Calculated properties

Compound & Space group & Theory & Result \\
\hline
rhombohedral Ca3Cu2Ni7 & No. 166 & r2SCAN meta-GGA & spontaneous magnetization 0.098 T; electron spin polarisation at εF -35 % \\
tetragonal AsCaRb & No. 129 & r²SCAN+rVV10 & average net Bader charge per Rb atom 0.72 e; average net Bader charge per Ca atom 1.37 e; average net Bader charge per As atom -2.09 e \\
tetragonal HfK2O4Zn & No. 82 & r²SCAN shifted to the HSE06 gap & ordinary refractive index at 589 nm 1.76; refractive index at 589 nm for light polarized along c 1.73 \\
monoclinic F6Fe4O & No. 15 & r²SCAN+U & pressure derivative of the band gap 9.8 meV/GPa; calculated band gap volume deformation potential -1.13 eV; calculated direct band gap deformation potential ∂Eg,dir/∂ln V -1.19 eV; d(log moment)/d(log volume) 0.06; bulk modulus 116 GPa \\